Simulation summary

monoclinic ZrO2 [P21/c], Ge on Zr's site next to Sc on Zr's site, charge 0, spin 1/2, about C1 symmetry, nucleus: Zr with 7 O at 2.04 to 2.33 Å, 2.17 Å from the atom with the most spin by DD-PBE0 on HSE06 geometries (remark: a lower, rearranged state exists) => quadrupole coupling eQVzz/h of ⁹¹Zr -36.8 MHz, net spin on the atom (in its Voronoi cell) -0.017 electrons